La7OsBr12 (R-3)
functional: DFT-HSE06
sizes of the largest moments within atomic spheres (La): 0.20 μB

SrCuW2O8 (P-1)
functional: DFT-HSE06
sizes of the largest moments within atomic spheres (Cu): 0.75 μB

Cs2IrS2 (Immm)
functional: DFT-HSE06
sizes of the largest moments within atomic spheres (Ir): 0.55 μB
sizes of the largest moments within atomic spheres (S): 0.10 μB

SrAgCdF6 (C2)
functional: DFT-HSE06
sizes of the largest moments within atomic spheres (Ag): 0.64 μB

CsMnBr2Cl (P4/mmm)
functional: DFT-HSE06
sizes of the largest moments within atomic spheres (Mn): 4.47 μB

PaV(PO4)2 (P-3m1)
functional: DFT-HSE06
sizes of the largest moments within atomic spheres (V): 2.22 μB
sizes of the largest moments within atomic spheres (Pa): 0.89 μB

Ag6(AsF6)F6 (R-3)
functional: DFT-HSE06
sizes of the largest moments within atomic spheres (Ag): 0.11 μB

Ba(VO)2(PO4)2 (P21/c)
functional: DFT-HSE06
sizes of the largest moments within atomic spheres (V): 0.72 μB